First-principles data

When the (001) face of CaTiN2 (P4/nmm, no. 129) is calculated with r2SCAN+rVV10, the ionization potential is 3.24 eV.

We ran DFT-r2SCAN on the (20-1) face of In4SnO8 (C2/m, no. 12) and found that its ionization potential is 7.53 eV.